First-principles data

According to DFT (r2SCAN), Hf as a dilute alloying solute in monoclinic Ti4GeSi3 [#11] has a Hf solution energy E_sol of -1.33 eV, a Hf solution enthalpy at saturation of 0.35 eV and a misfit volume of Hf of 4.8 Å3.